Crystal & System & Theory & Remark & Cluster binding energy per atom vs. separated adatoms on the surface (positive = bound) [eV] \\
\hline
a 6-atom Co cluster on bare Si(100), with buckled dimers (p(2×2)) & lowest form found, unreacted with the surface & HSE06+D3(BJ)//r2SCAN+rVV10 & the same calculation in r2SCAN+rVV10 missed its lab check; an atom lies within the surface; the intact adatom is only metastable; a larger cell may hold a lower, longer shape; rests on an intact structure that is metastable against reacting with the surface; its magnetic state differs between methods & 1.05 \\